First-principles data

[GAM] RbNaSe (#129): energy of formation = -0.91 eV per atom
[PET-OMat-S (machine-learned potential)] ZnCd3STe3 (R3m): energy of formation = -0.48 eV per atom
[PET-OMAD-S (machine-learned potential)] Ti6PtAl2 (#189): energy of formation = -0.41 eV per atom
[MACE-MPA-0 (machine-learned potential)] Rb3AlGa2Bi3H3 (#146): energy of formation = -0.27 eV per atom
[LAK] ScW2B6 (#191): energy of formation = -0.42 eV per atom
[optB86b-vdW] HfNi4Cu (#216): energy of formation = -0.39 eV per atom
[N12] Sc2PN (#166): energy of formation = -1.44 eV per atom
[r²SCAN+rVV10] Mg2CdZn3O6 (#156) (remark: doubtful: it includes the strain energy of another functional's geometry): energy of formation = -2.03 eV per atom
[hybrid DFT (HSE06)] NbReSe2Te2 (#156) (remark: doubtful: it includes the strain energy of another functional's geometry): energy of formation = -0.39 eV per atom
[hybrid DFT (HSE06)] ScInSb2Te6 (#44) (remark: doubtful: it relaxed to a cell whose proportions differ from the given one's by over 8%): energy of formation = -0.34 eV per atom
[DFT (r2SCAN)] Pt4GaGe (#123): energy of formation = -0.52 eV per atom
[PET-OMAD-S+D3(BJ) (machine-learned potential)] In3Ga2Al2P7 (#160): energy of formation = -0.29 eV per atom